Computed values

[DFT-HSE06] Y₄ScAu₅ (P4/mmm), (110) surface, 4.9 Å film: electron work function = 3.42 eV
[PBEsol+SOC] U2Ir2Sn (P4/mbm), (100) surface, 11.4 Å film (remark: doubtful): electron work function = 3.30 eV
[DFT-HSE06] HfRhPtIn (I-4m2), (100) surface, 4.2 Å film: electron work function = 4.11 eV
[DFT-PBEsol] Ti₃Nb (Amm2), (010) surface, 7.9 Å film: electron work function = 3.42 eV
[TASK] NbPd₂ (Immm), (010) surface, 11.7 Å film: electron work function = 3.77 eV
[DFT (LDA)] YSc2Pd4In (R-3m), (10-10) surface, 5.4 Å film: electron work function = 3.34 eV
[DFT-r2SCAN] HfVGe (P4/nmm), (100) surface, 11.0 Å film: electron work function = 4.17 eV
[DFT-r2SCAN] TiMnIrZn (F-43m), (110) surface, 4.2 Å film (remark: doubtful): electron work function = 4.25 eV
[HSEsol] IrCo₈ (I4/mmm), (001) surface, 7.0 Å film (remark: doubtful: the cells may be in different spin or electronic states, so their differences needn't come from the stated change): electron work function = 4.32 eV
[DFT-PBEsol] TiVC (I4̄m2), (100) surface, 8.2 Å film: electron work function = 3.88 eV
[DFT-PBEsol] Cu₈Ge (I4/mmm), (110) surface, 10.7 Å film: electron work function = 4.66 eV
[rev-vdW-DF2] Pt2GeSi2 (P21/m), (100) surface, 11.9 Å film: electron work function = 4.82 eV